Computed values

With an independent-particle absorption spectrum (r²SCAN, shifted to HSE06's gap), we obtain for delafossite CuInO2 (R-3m) an electronic permittivity by independent particles of 4.29, a long-wave birefringence by independent particles of 0.157, a long-wave refractive index by independent particles of 2.07, a spread of the onset of absorption between polarisations of 0.31 eV and a theoretical height of the onset of absorption above the band gap of 1.39 eV.

With r²SCAN+rVV10 with independent particles and HSE06's gap, we obtain for BaHgS2 (R-3m) an electronic permittivity by independent particles of 3.92, a Abbe number of 16.8, a spread of the onset of absorption between polarisations of 0.19 eV and an absorption coefficient at 589 nm of 0.00 per μm.

With r²SCAN with independent particles and HSE06's gap, we obtain for Cs2HfF6 (P-3m1) (gap: HSE06, wavelength: 589, thickness: 500) an electronic permittivity by independent particles of 2.28.

With r²SCAN+rVV10 with independent particles and r²SCAN+rVV10's gap, we obtain for half-Heusler LuPtSb (F-43m) an electronic permittivity by independent particles of 19.50 and a spread of the onset of absorption between polarisations of 0.00 eV.

Calculations on BF5In2 (Pnnm) with r²SCAN with independent particles and HSE06's gap yield an electronic permittivity by independent particles of 3.31, a Abbe number of 13.0, a spread of the onset of absorption between polarisations of 0.10 eV and an absorption coefficient at 589 nm of 0.00 per μm.

With r²SCAN with independent particles and r²SCAN's gap, we obtain for AuSbTe (C2/c) (gap: own, wavelength: 589, thickness: 500) an electronic permittivity by independent particles of 29.55.

Calculations on CuN3 (I4_1/amd) with r²SCAN with independent particles and HSE06's gap yield an electronic permittivity by independent particles of 5.49, a spread of the onset of absorption between polarisations of 0.38 eV, a limiting solar efficiency of a film 500 nm thick of 13.3 % and an absorption coefficient at 589 nm of 0.00 per μm.

With r²SCAN with independent particles and r²SCAN's gap, we obtain for RhSbAs (P21/c) (gap: own, wavelength: 589, thickness: 500) an electronic permittivity by independent particles of 25.82.

Calculations on K2Na2BeP2 (R-3m) (gap: HSE06, wavelength: 589, thickness: 500) with r²SCAN with independent particles and HSE06's gap yield an electronic permittivity by independent particles of 4.80.

Calculations on Al4Ga5Rb3 (I-4m2) with r²SCAN with independent particles and r²SCAN's gap yield an electronic permittivity by independent particles of 22.02 and a spread of the onset of absorption between polarisations of 0.02 eV.

Calculations on AgCsF6Sn (P312) with r²SCAN with independent particles and HSE06's gap yield an electronic permittivity by independent particles of 2.02, a Abbe number of 72.6 and an absorption coefficient at 589 nm of 0.00 per μm.

Calculations on PSr (Immm) (gap: own, wavelength: 589, thickness: 500) with r²SCAN with independent particles and r²SCAN's gap yield an electronic permittivity by independent particles of 7.01.

With r²SCAN with independent particles and r²SCAN's gap, we obtain for F6HfHg (R-3) (gap: own, wavelength: 589, thickness: 500) an electronic permittivity by independent particles of 2.50.

With r²SCAN with independent particles and r²SCAN's gap, we obtain for CdGeP2 chalcopyrite an electronic permittivity by independent particles of 11.06 and a spread of the onset of absorption between polarisations of 0.22 eV. When it is measured, the electronic permittivity is 9.85 (chalcopyrite).

Calculations on GeTe (Pmn2_1) with r²SCAN with independent particles and optB86b-vdW's gap yield an electronic permittivity by independent particles of 43.56 and a spread of the onset of absorption between polarisations of 0.17 eV. Measurements on GeTe (R3m) find an electronic permittivity of 36 (295 K).

Calculations on Mg2P2Se6 (R-3) with r²SCAN+rVV10 with independent particles and HSE06's gap yield an electronic permittivity by independent particles of 6.36, a Abbe number of 12.4, a spread of the onset of absorption between polarisations of 0.18 eV, a limiting solar efficiency of a film 500 nm thick of 2.0 % and an absorption coefficient at 589 nm of 0.00 per μm.